Computed values

- Janus SnSSe (P3m1), P3m1 configuration, 50% heteroatomic pairs: rev-vdW-DF2 relative energy taking the P3m1 atomic ordering with 40% unlike-species pairs as zero 0.822 meV per atom
- BiAgLi2 (F-43m): DFT-LDA average DOS within approximately ±0.2 eV of the Fermi level 0.075 states/eV per atom
- GaIn2N3 (P3m1), +4.5% [1-100]/[0001] shear strain: PBE0@PBE computed band-gap energy 1.67 eV
- ReMo2WS8 (Pmm2), +2.4% strain applied along the [010] axis: GGA-PBE computed band-gap energy 0.00 eV
- Zn2AgCo (P4/mmm), (001) biaxial strain, ε = +1%: PW91 volume per atom 13.8 Å3/atom
- ScAlN2 (C2/m), +3% biaxial strain in the (001) plane: GGA-PBEsol lowest Γ-point phonon frequency excluding acoustic modes (imaginary reported as negative) 94.27 cm^-1, mean high-frequency relative permittivity 8.211, direction-averaged n(0) 2.866
- 1T-titanium ditelluride (P-3m1), keeping the ZrTe2 lattice: DFT-LDA average DOS within approximately ±0.2 eV of the Fermi level 0.488 states/eV per atom, average band velocity magnitude at EF 3.719 10⁵ m/s
- NbSiC2 (P3m1): r²SCAN average DOS within approximately ±0.2 eV of the Fermi level 0.210 states/eV per atom